First-principles data

PBE0-D3(BJ)//ωB97X-D3(BJ) predicts that gaseous Cu(hfac)(vtms) (name: (hexafluoroacetylacetonato)(vinyltrimethylsilane)copper) (remark: not checked against measurements) has a VEA of 0.91 eV, an AEA of 1.44 eV and an E(neutral) − E(anion) at the anion's equilibrium geometry of 1.85 eV.
B2GP-PLYP-D3(BJ)//ωB97X-D3(BJ) gives gaseous SnBrI (name: bromoiodotin) (remark: not checked against measurements; probably a little low, as the bonds to iodine come out too short) a VEA of 1.50 eV and an E(neutral) − E(anion) at the anion's equilibrium geometry of 1.81 eV.
r2SCAN-D4//ωB97X-D3(BJ) predicts that gaseous CoO(OH) (name: hydroxooxocobalt) (remark: not checked against measurements) has a VEA of 2.12 eV, an AEA of 2.17 eV and an E(neutral) − E(anion) at the anion's equilibrium geometry of 2.28 eV.
B2GP-PLYP-D3(BJ)//ωB97X-D3(BJ) gives gaseous Mo(C6H6)(CO) (name: (benzene)(carbonyl)molybdenum) (remark: not checked against measurements; an electronic state is unsure) a VEA of 0.58 eV.